Calculated properties

A chlorine dopant on a tellurium site (next to 2 V and 1 Zr) in a sheet of Zr<sub>2</sub>VS<sub>4</sub>Te<sub>2</sub> (1 in every 6 substituted) was studied in HSE06 (remark: doubtful: the k-mesh, or the interpolation on it, may be too coarse), where its work function equals 6.02 eV.

hafnium zinc gallium nitride (Hf<sub>4</sub>ZnGaN<sub>2</sub>) (space group P-6m2) was studied in PBEsol, where its density of states within about 0.4 eV of the Fermi level equals 0.317 states/eV per atom.

copper silver bismuth oxide (CuAgBiO<sub>3</sub>) (space group Pc) was studied in PBEsol, where its mean distance from Ag to its 2 nearest neighbours equals 2.171 Å and its mean distance from Cu to its 2 nearest neighbours equals 1.884 Å.

A neutral cobalt-site vacancy (site 7 of 7) in PdCo<sub>7</sub>Si<sub>2</sub>Ge<sub>2</sub> (space group Pm) (24-atom supercell) was studied in HSE06 (remark: doubtful: the cells may be in different spin or electronic states, so their differences needn't come from the stated change), where its density of states within about 0.4 eV of the Fermi level equals 0.227 states/eV per atom, its spin polarisation near the Fermi level equals 3.62 %, its net spin moment of the cell equals 15.26 μB and its largest spin moment on one atom equals 1.999 μB.

A selenium substitutional on bromine (SeBr) (site 2 of 2) in RbK2SbBr6 (space group R3) (1 in every 18 substituted) was studied in HISS, where its calculated widest gap near the Fermi level equals 2.679 eV, its calculated gap between filled and empty levels equals 1.115 eV, its net spin moment of the cell equals 1 μB and its largest spin moment on one atom equals 0.184 μB.

Within r²SCAN, a neutral Ir vacancy (site 2 of 2) in VMoIr6 (space group P-6m2) (24-atom cell) is found to have a mean outward shift of the defect site's first shell of neighbours of -0.026 Å and a largest shift of a host atom of 0.062 Å.

Within PBEsol, a (010)-oriented surface of barium calcium niobium oxide (Ba<sub>2</sub>CaNbO<sub>6</sub>) (space group C2/m) (film 8.9 angstroms in thickness) is found to have a density of states within about 0.2 eV of the Fermi level of 0.981 states/eV per atom.

Within AM05, Ga<sub>3</sub>Al<sub>10</sub>Zn<sub>2</sub>P<sub>6</sub>As<sub>9</sub> (space group Cm) (distant dopant pair) (remark: doubtful: it includes the strain energy of another functional's geometry) is found to have an interaction energy of the pair (negative for attraction) of 0.045 eV.